Sn_Ru at the Σ3 (111)[1-10] STGB in CsCl-type RuAl, most stable site, one solute atom per 0.62 nm² | r2SCAN | r_min(Sn–Ru) measured from the solute: 2.49 angstrom | r_min(Sn–Al) measured from the solute: 2.67 angstrom | Bader charge on the Sn solute atom: -0.46 e | Voronoi atomic volume of segregated Sn: 15.3 Å^3